Calculated properties

BGaHgS4 (space group I-4, tetragonal) / the RPA on the volume (on PBEsol's orbitals) / volume by the RPA: 19.06 Å³ per atom
Mg2PdPt (space group P4/mmm, tetragonal) / r²SCAN / shear modulus: 57 GPa / Young's modulus: 147 GPa
MnO3Ru (space group R-3, rhombohedral) / HSE / calculated least direct gap: 1.18 eV / density: 6.17 g/cm³
AsLaO3 (space group Pnma, orthorhombic) / HSE / calculated least direct gap: 4.34 eV
AlMnPdTi (space group F-43m, cubic) / r²SCAN / net moment: 0.00 μB/atom
Cl6Mn2Na (space group C2/m, monoclinic) / r2SCAN+U / calculated least direct gap: 0.23 eV
BiHf2Ir2Pb (space group P-4m2, tetragonal) / r²SCAN / energy of formation: -0.60 eV/atom
O7P2V (space group I212121, orthorhombic) / r2SCAN+U / energy of formation: -2.43 eV/atom
CaPd2Si (space group Pnma, orthorhombic) / r²SCAN / energy of formation: -0.85 eV/atom
NaMnGe2O6 (space group C2/c) / r2SCAN+U+rVV10 / volume: 11.4 Å³/atom
F7Mn2Mo (space group C2, monoclinic) / r2SCAN+U / volume: 13.8 Å³/atom
orthorhombic barium fluoride / r²SCAN / bulk modulus: 61 GPa; vs measured: bulk modulus = 79 GPa (PbCl2 type)
AlNi3Zn2 (space group P-3m1, trigonal) / GGA-PBE / volume: 12.1 Å³/atom
Cu2HgI2S (space group Cmc21, orthorhombic) / HSEsol / calculated band gap: 1.83 eV
NiOsP (space group Pnma) / r²SCAN / energy of formation: -0.18 eV/atom
MgN4Ni2W (space group I4/mmm, tetragonal) / r²SCAN / net moment: 0.00 μB/atom